{"formula": "NbMnP", "sg": "Pnma", "case": "transition: Néel", "xc": "r2SCAN fit to orders", "Néel temperature in the mean-field approximation from a fit to the energies of magnetic configurations [K]": 1003, "Weiss constant from a fit to ordered spin states [K]": 171, "magnon bandwidth from energy mapping [meV]": 281, "spin-wave velocity vsw from exchange constants fitted to different magnetic orders [km s⁻¹]": 54.4}